Calculated properties

- Ca3ZnF8 (space group Cmmm): SevenNet-l3i5 (machine-learned potential) frequency of the lowest Γ-point optical mode (negative values denote imaginary frequencies) 51.50 cm^-1
- PrBiTe₂Cl₂ (space group P4mm, No. 99): MACE-MPA-0+D3(BJ) (machine-learned potential) frequency of the lowest Γ-point optical mode (negative values denote imaginary frequencies) -30.69 cm^-1
- ZrTi3O8 (space group Cmmm), +4.5% shear strain between [100] and [010]: GFN1-xTB (tight binding) frequency of the lowest Γ-point optical mode (negative values denote imaginary frequencies) -182.7 cm^-1
- TaMoC₂ (space group P4/mmm, No. 123): MACE-MPA-0 (machine-learned potential) frequency of the lowest Γ-point optical mode (negative values denote imaginary frequencies) 62.11 cm^-1
- zinc-blende SiGe, -1.5% biaxial strain parallel to (001): PET-OMAD-S (machine-learned potential) frequency of the lowest Γ-point optical mode (negative values denote imaginary frequencies) 408.9 cm^-1
- Ag₃CuCl₄ (space group R3̄m, No. 166): GFN1-xTB (tight binding) frequency of the lowest Γ-point optical mode (negative values denote imaginary frequencies) 45.02 cm^-1
- Cd2SeTe (space group R3m): r2SCAN frequency of the lowest Γ-point optical mode (negative values denote imaginary frequencies) 30.82 cm^-1
- Ti₃Co₃GeSi₂ (space group P6̄, No. 174): MACE-MPA-0 (machine-learned potential) frequency of the lowest Γ-point optical mode (negative values denote imaginary frequencies) 96.61 cm^-1
- HfTe2, sheet, +1% biaxial strain in its plane: PBE frequency of the lowest Γ-point optical mode (negative values denote imaginary frequencies) 83.33 cm^-1
- Zn₆Cu₂CO (space group P4/mmm, No. 123): MACE-MPA-0 (machine-learned potential) frequency of the lowest Γ-point optical mode (negative values denote imaginary frequencies) -166.9 cm^-1
- NaLaZr₂O₆ (space group P4/mmm, No. 123): PBE frequency of the lowest Γ-point optical mode (negative values denote imaginary frequencies) -95.13 cm^-1
- ScGe₂TaO₆ (space group Pmm2, No. 25): SevenNet-0 (machine-learned potential) frequency of the lowest Γ-point optical mode (negative values denote imaginary frequencies) -232.6 cm^-1
- PbSe (lead selenide), 2D sheet, uniaxial strain of +1% in the sheet plane, transverse to the shortest primitive vector, no Poisson relaxation: PET-OMat-S (machine-learned potential) frequency of the lowest Γ-point optical mode (negative values denote imaginary frequencies) 12.54 cm^-1
- 3R-molybdenum disulfide (space group R3m, No. 160), +1.5% biaxial strain parallel to (0001): r²SCAN+rVV10 frequency of the lowest Γ-point optical mode (negative values denote imaginary frequencies) 282.6 cm^-1
- Ti₂SeTe₃ (space group P3m1, No. 156): rev-vdW-DF2 frequency of the lowest Γ-point optical mode (negative values denote imaginary frequencies) 18.99 cm^-1
- Sn₃Si₂GeO₁₂ (space group P2, No. 3), at p = 2.5 GPa: PBE frequency of the lowest Γ-point optical mode (negative values denote imaginary frequencies) 58.54 cm^-1, direction-averaged optical dielectric constant 3.478, direction-averaged n(0) 1.865